First-principles data

## the reaction Zr(C2H4)F3* → ZrF3* + C2H4* on Al-terminated D023-ZrAl3(110)
harmonic transition-state theory on r2SCAN+rVV10//rev-vdW-DF2 results
remark: the same calculation in rev-vdW-DF2 missed its lab check on barriers; the saddle has no imaginary mode on a rigid slab
base-10 logarithm of the forward reaction rate constant in s⁻¹ at 200 °C: -0.6
base-10 logarithm of the forward reaction rate constant in s⁻¹ at 300 °C: 1.9
base-10 logarithm of the forward reaction rate constant in s⁻¹ at 400 °C: 3.6
log10(k_rev/s⁻¹) at 300 °C, per site at unit coverages: 7.3

## amorphous In-Ga-Zn oxide (In:Ga:Zn = 3:1:1), In atom (bonded to 4 O; 3.18 Å from the defect) at interstitial H (charge +1; as a hydroxyl; nearest metals In at 2.6 Å, Ga at 2.7 Å, In at 2.7 Å, In at 2.9 Å and In at 3.0 Å)
HSE06 on r2SCAN geometries results
remark: such values missed their lab check, which had only other elements; a learned potential made the glass; the sign means little, as η is near 1
C_Q (e²qQ/h) of ¹¹⁵In: -313 MHz

## wurtzite ZnO in P63mc, Ag on Zn's site next to Li on Zn's site, charge -1, spin 1/2, about Cs symmetry, nucleus: Li with 4 O at 1.92 to 2.09 Å, part of the defect, 2.87 Å from the atom with the most spin
HSE06 results
smallest-magnitude principal value of the ⁷Li hyperfine tensor: 0.85 MHz
⁷Li A-tensor eigenvalue with the second-largest absolute value: -1.71 MHz
⁷Li principal hyperfine coupling constant of largest magnitude: -2.90 MHz

## bare, unpassivated (111) Cu₂O, C atom (in CH3Al; bonded to 3 H and Al) of reacted AlMe3 (split into CH3Al (on O), CH3 (on O) and CH3CuO (with CuO from the slab, with no bond to the surface)), adsorption density 0.81 nm⁻²
r2SCAN ΔSCF on r2SCAN+rVV10 geometries results
remark: its lab check passed, but had no case like this; another termination may be more stable; the surface is metastable, as it has a lower form; includes a rearrangement of the slab; other products may be lower
EB(C 1s) (adsorbate-free surface E_vac = 0, calibrated to one experimental line): 288.77 eV